Simulation summary

Task: estimate the PBE+D2 result for the tetragonal RuO2(001) surface in P42/mnm, #136 (4.6 Å film) (remark: doubtful: it includes the strain energy of another functional's geometry).
Answer: surface formation energy 2.46 J/m²

Task: estimate the GGA-PBEsol result for the NiAs-type SnCu(10-10) surface (7.1 Å film).
Answer: surface formation energy 1.00 J/m²

Q: What does DFT-LDA give for the D019 Ti3Ga(0001) surface in P63/mmc, #194 (6.9 Å film) (remark: doubtful: it includes the strain energy of another functional's geometry)?
A: The surface formation energy is 2.27 J/m².

Q: What does DFT-LDA give for the (11-20) surface of Ge5Si2C in P3m1 (3.8 Å film) (remark: doubtful: it includes the strain energy of another functional's geometry)?
A: The surface formation energy is 0.64 J/m².

Task: estimate the PET-MAD-S 1.6 (machine-learned potential) result for the orthorhombic W3Ag(010) surface in Cmmm, #65 (8.8 Å film).
Answer: surface formation energy 2.64 J/m²

Task: estimate the r²SCAN result for the (010) surface of HfWO4 in Cmmm (6.9 Å film).
Answer: surface formation energy 0.99 J/m²

Task: estimate the GGA-PBEsol result for the zinc-blende ZnSe(110) surface in F-43m, #216 (4.0 Å film).
Answer: surface formation energy 0.34 J/m²
When it is measured, the surface energy is 0.6 J/m² ((110) face, fracture energy, fracture experiments).

Q: What does r²SCAN give for the tetragonal Na4SSe(101) surface in P4/mmm, #123 (15.3 Å film)?
A: The surface formation energy is 0.28 J/m².